Calculated properties

a collision-limit estimate on ωB97M-V//PBE0-D3(BJ) predicts that the gas-phase reaction Fe(C2Me2)(CO)4 → Fe(CO)4 + butyne (C2Me2: 2-butyne, butyne: 2-butyne) (remark: not checked against measurements; unsure, as CCSD(T) disagrees; a ground state's spin is unsure) has a maximum possible log10 k∞ at 200 °C, k∞ in s⁻¹ of 9.0, a maximum possible log10 k∞ at 300 °C, k∞ in s⁻¹ of 10.9 and a maximum possible log10 k∞ at 400 °C, k∞ in s⁻¹ of 12.2.
a collision-limit estimate on r2SCAN-D4//PBE0-D3(BJ) gives the gas-phase reaction Ge(NEtMe)2 → Ge(NEtMe) + NEtMe (remark: not checked against measurements) a maximum possible log10 k∞ at 200 °C, k∞ in s⁻¹ of -8.3, a maximum possible log10 k∞ at 300 °C, k∞ in s⁻¹ of -3.3 and a maximum possible log10 k∞ at 400 °C, k∞ in s⁻¹ of 0.3.
a collision-limit estimate on CCSD(T)//PBE0-D3(BJ) predicts that the gas-phase reaction WHF5 → WF5 + H (remark: not checked against measurements) has a maximum possible log10 k∞ at 200 °C, k∞ in s⁻¹ of -4.9, a maximum possible log10 k∞ at 300 °C, k∞ in s⁻¹ of -1.0 and a maximum possible log10 k∞ at 400 °C, k∞ in s⁻¹ of 1.7.
a collision-limit estimate on r2SCAN-D4//PBE0-D3(BJ) predicts that the gas-phase reaction SiHMe(OEt)2 → SiH(OEt)2 + Me (remark: not checked against measurements) has a maximum possible log10 k∞ at 200 °C, k∞ in s⁻¹ of -21.5, a maximum possible log10 k∞ at 300 °C, k∞ in s⁻¹ of -14.5 and a maximum possible log10 k∞ at 400 °C, k∞ in s⁻¹ of -9.5.